SiH2(NHtBu)2 adsorbed on a free monolayer of WSe2 (molecular adsorption, coverage 0.66 nm⁻²) was studied in r2SCAN+rVV10, where its nearest nonbonded approach of adsorbate H to surface Se equals 2.85 Å.
Within HSE06-D3//r2SCAN+rVV10, C₂H₄ on hydroxylated wz-ZnO(0001) with 5.6 nm⁻² bridging OH (molecular adsorption, coverage 0.92 nm⁻²) (remark: not checked against measurements; the slab has an unscreened polarization field; a bond of the surface opens) is found to have an adsorption energy E_ads (negative = exothermic) of -0.83 eV.
Within optB88-vdW//rev-vdW-DF2, H₂O* → OH* + H* on Ru(10-15) precovered with 2.2 tmm nm⁻² (1.35 nm² cell, tmm: trimethylenemethane) (remark: the same calculation in rev-vdW-DF2 missed its lab check on clean surfaces' barriers; the layer rearranges into a lower form than its reference; the layer has a lower arrangement that the search missed; counts from the reactant's rearranged layer; the search may have missed a lower arrangement of the layer) is found to have a forward barrier Ea,fwd, referenced to the adsorbed reactant of 0.67 eV.
Strontium substituting for gallium (Sr(Ga)) in beta-gallium sesquioxide (6-fold O-coordinated Ga site, mean distance 2.00 Å, total magnetic moment 1 μB for q = 0 and 0 μB for q = -1) was studied in HSE06 hybrid DFT (remark: the same atoms are lower as another defect; such values missed their lab check), where its emission linewidth at 0 K for electron capture by the 0 charge state equals 0.61 eV.
hexagonal niobium disilicide [#180] (C40-type structure, fully relaxed shear deformation in the (0001)[01-10] system) was studied in r2SCAN meta-GGA, where its elastic strain energy per atom at a shear strain of 24.5% equals 314.7 meV per atom.
The band of the As-H stretch of AsH2 bonded to Si (the higher in wavenumber of 2 such; one mode per cell) at the reacting site after the step AsH3(g) → AsH2* + H* (at the two atoms of one dimer (bare Si and bare C)) on silicon (001) (clean, 2x1 reconstruction) (cell area 2.4 nm²) was studied in GGA-PBEsol (remark: the product may have lower forms), where its vibrational frequency in the harmonic approximation equals 2108 cm⁻¹.
Within PBE0-D3(BJ)/SMD//B3LYP-D4, the aqueous cleavage of the Al-O bond of [Al(OH)3-OSi(OH)3]⁻ (a cluster model of a silicate of Al) by water (3 further explicit waters, in pure water, hydrolysis) (remark: this method missed its lab check; includes the metal's uptake of water; the metal may hold too few waters; forms with a further bridge, which can be much lower, were left out) is found to have a ΔG(separated reactants → TS) at 25 °C for Al–O rupture of 56.9 kJ mol⁻¹.
The strontium–strontium complex (Sr(La)–Sr(La)) in rhombohedral lanthanum aluminium oxide (lowest formation energy configuration for each q) was studied in DD-r2SCAN (remark: rough, as the host's stress is far from linear; the pair may not be bound; not checked against measurements), where its P_min (q = -2, EF at VBM), lowest principal value of the elastic dipole tensor Pij (P > 0 for expansion) equals -0.8 eV, its P2 (principal elastic dipole components ordered P1 ≤ P2 ≤ P3, positive = expansive), q = -2, EF = E_VBM equals 0.6 eV and its elastic dipole tensor, max. principal value (q = -2, EF at VBM, > 0 for expansion) equals 3.6 eV.
The gallium–lithium complex (Ga(Al)–Li(Al)) in w-aluminium nitride (charge 0, spin 1, about Cs symmetry, nucleus: N with 3 Al at 1.89 to 1.92 Å and 1 Li at 2.21 Å, with the most spin) was studied in PBEsol on HSE06 geometries, where its ¹⁴N Fermi contact hyperfine constant equals 6.44 MHz, its ¹⁴N anisotropic hyperfine constant b (A∥ = a + 2b) equals 13.0 MHz, its ¹⁴N quadrupole coupling constant e²qQ/h equals 4.00 MHz and its ∫(ρ↑ − ρ↓) dV over the atom's Voronoi cell equals 0.571 electrons.
Within DFT-LDA, HfO₂:(Sr,Ta) in the polar Pca2₁ phase, on 6.25% and 12.5% of cation sites respectively (σ = 0, single SQS configuration, Hf₂₆Ta₄Sr₂O₆₄) (remark: not checked against measurements) is found to have an average high-frequency dielectric constant ε∞ of 5.23.
Within optB88-vdW//rev-vdW-DF2, the reaction Ni(CH2CHCH2)(Cp)* → Ni(CH2CHCH2)* + (Cp)* on Ni/Si-terminated NiSi(111) precovered with 7.8 Ni per nm² (surface cell area 1.16 nm²) (remark: the same calculation in rev-vdW-DF2 missed its lab check on clean surfaces' barriers; an adsorbed state may be short-lived; only an estimate, as no saddle converged) is found to have a forward barrier Ea,fwd, referenced to the adsorbed reactant of 0.09 eV.
Within binary-encounter-Bethe (BEB) theory on G0W0 levels//ωB97X-D3(BJ), gaseous SiOFBr (name: bromofluorooxosilicon) (remark: not checked against measurements) is found to have a 12 eV total electron ionisation (EI) cross-section of 0.0275 Å², a 15 eV total electron ionisation (EI) cross-section of 0.867 Å², a 20 eV total electron ionisation (EI) cross-section of 2.71 Å², a 30 eV total electron ionisation (EI) cross-section of 5.53 Å², a 50 eV total electron ionisation (EI) cross-section of 8.07 Å² and a 70 eV total electron ionisation (EI) cross-section of 8.77 Å².
O interstitial in 1:4:1 (In:Ga:Zn) amorphous In-Ga-Zn oxide (mean value over the sites) was studied in HSE06 (relaxed in HSE06) + transition-state theory with r2SCAN prefactors (remark: a learned potential made the glass; not checked against measurements; it may sooner change its charge at most sites; a lower hop is often missed), where its log10 k_hop, O-O bond passing to a different O pair via the lowest barrier, k in s⁻¹, q = 0, 100 °C equals -5.9, its log10 k_hop, O-O bond passing to a different O pair via the lowest barrier, k in s⁻¹, q = 0, 250 °C equals -0.5 and its log10 k_hop, O-O bond passing to a different O pair via the lowest barrier, k in s⁻¹, q = 0, 400 °C equals 2.5.
An O atom (bonded to 2 In and 2 Zn; 2.89 Å from the defect) at an O vacancy holding two H (charge +2; as one H on metal and a hydroxyl; the missing O was bonded to 2 In and 2 Zn; nearest metals Zn at 1.9 Å, In at 2.2 Å, In at 2.5 Å, Zn at 2.6 Å and Ga at 3.3 Å) in amorphous In-Ga-Zn oxide (In:Ga:Zn = 1:1:2) was studied in r2SCAN meta-GGA (remark: such values missed their lab check; a learned potential made the glass), where its ¹⁷O C_Q equals -2.52 MHz and its ηQ equals 0.75.
the reaction Cu(acac)2* → Cu(CH3C(O)CHC(CH2)O)(acac)* + H* on Al-terminated θ-CuAl2(001) (acac: acetylacetonate) was studied in harmonic transition-state theory on rev-vdW-DF2 (remark: this method missed its lab check on barriers; the surface itself rearranges; it probably has a faster way to split), where its log10(k1/s⁻¹), forward step, T = 200 °C equals 3.1, its log10(k1/s⁻¹), forward step, T = 300 °C equals 4.9 and its log10(k1/s⁻¹), forward step, T = 400 °C equals 6.2.
Within HSE06 hybrid DFT, hydrogen interstitial defect in a-In-Si-O, In/Si = 5/1 (remark: a learned potential made the glass; not checked against measurements) is found to have a standard deviation across sites of the minimum activation energy for a single proton jump to another O, in the +1 charge state of 0.29 eV.
Within r2SCAN meta-GGA, an O atom (bonded to 3 In; 2.40 Å from the defect) at interstitial H (charge -1; as a hydroxyl; nearest metals In at 2.5 Å, Ga at 2.7 Å, In at 2.8 Å, In at 2.8 Å and In at 3.1 Å) in amorphous In-Ga mixed oxide with a molar In-to-Ga ratio of 3:1 (remark: not checked against measurements; a learned potential made the glass; metals trap two of the electrons, and in HSE06 such forms are almost never as stable as charge +1; without the cell's charged background, about 0.2 eV higher per unit of positive charge; with the core hole its sign may differ) is found to have an O 1s XPS binding energy shift (initial-state approximation) referenced to the mean of all O sites in the defect-free film of -0.24 eV and an O 1s binding energy shift without final-state effects, relative to the same atom in the absence of the defect of 0.13 eV.
Within r2SCAN+rVV10, Co at the coincidence interface of Cu(111) with two sheets of 2H-MoS2 (most compressed Cu site, solute density 1/1.04 nm⁻², coincidence cell 19:12, twist 6.6°, ε(MoS₂) = -0.2%, -0.2%) (remark: not checked against measurements; an idealized interface, with no sites tried inside the MoS2) is found to have an impurity segregation energy with respect to the substitutional position in bulk Cu (negative = attractive) of 0.02 eV.
A Cl atom (bonded to Mo; Cl-Mo 2.42 Å) of intact adsorbed MoO2Cl2 on clean InP(110) (θ = 0.68 nm⁻²) was studied in r2SCAN on r2SCAN+rVV10 geometries (remark: less sure, as electrons probably drifted into a level that the hole pulls down), where its atoms-in-molecules (AIM) charge on Cl with the core vacancy present and its charge counted equals 0.04 e and its adsorbate's uptake of Bader electrons in response to core ionisation (overstates the charge transfer) equals 0.32.
An O atom (neighbours Ga at 1.81 Å (which has 4 O), Ga at 1.97 Å (6 O), In at 2.16 Å (6 O)) in amorphous In-Ga-Zn oxide (In:Ga:Zn = 2:3:1) (defect-free, quenched sample 4, 1 eV broadening, energy scale calibrated to ZnO's measured peak) was studied in LAK with a full core hole on r2SCAN geometries (remark: such values missed their lab check; a learned potential made the glass), where its oxygen K-edge photoabsorption onset (defined by σ reaching 0.25 Mb) equals 532.16 eV, its intensity-weighted mean energy of the O K-edge absorption (528–548 eV) equals 538.63 eV, its O K-edge XANES peak energy (peak 1 of 2) equals 534.9 eV and its O K-edge NEXAFS peak energy (2nd peak out of 2) equals 538.6 eV.
Nitrogen at an interstitial site (Nᵢ) in hexagonal hafnium diboride [#191] (P_NH₃ = P_H₂ = 1 bar, solid solution only, compounds not considered) was studied in r2SCAN+rVV10 on rescaled r2SCAN geometries (remark: not checked against measurements), where its log10 of the nitrogen solubility (atoms per host atom) at 100 °C equals -56.6, its log10 of the nitrogen solubility (atoms per host atom) at 400 °C equals -30.7 and its log10 of the nitrogen solubility (atoms per host atom) at 800 °C equals -18.5.
Within r2SCAN on HSE06 geometries, Sc on Hf's site next to W on Hf's site in monoclinic HfO2 [P21/c] (charge -1, spin 1, about C1 symmetry, nucleus: W with 7 O at 1.99 to 2.21 Å, part of the defect and with the most spin) is found to have a ∫(ρ↑ − ρ↓) dV over the atom's Voronoi cell of 1.466 electrons.
An O atom (bonded to 4 Zn; 3.69 Å from the defect) at an O vacancy holding one H (charge +1; as H on metal; the missing O was bonded to 1 Ga and 2 Zn; nearest metals Ga at 1.8 Å, Zn at 1.9 Å, Zn at 2.4 Å, Zn at 3.3 Å and Zn at 3.6 Å) in amorphous Ga-Zn mixed oxide with a molar Ga-to-Zn ratio of 1:5 was studied in LAK on r2SCAN geometries (remark: such values missed their lab check; a learned potential made the glass), where its ¹⁷O C_Q equals 1.85 MHz.
Within optB88-vdW//rev-vdW-DF2, the reaction Al(CH3CH(CH2)CH3)3* → Al(CH3CH(CH2)CH3)2* + CH3CH(CH2)CH3* on Al/Ni-terminated NiAl(110) precovered with 1.2 iPr-amd per nm² (1.64 nm² cell, iPr-amd: N,N'-diisopropylacetamidinate) (remark: the same calculation in rev-vdW-DF2 missed its lab check on clean surfaces' barriers; it may split as it lands; getting through the layer probably has a higher barrier) is found to have a forward barrier Ea,fwd, referenced to the adsorbed reactant of 0.24 eV.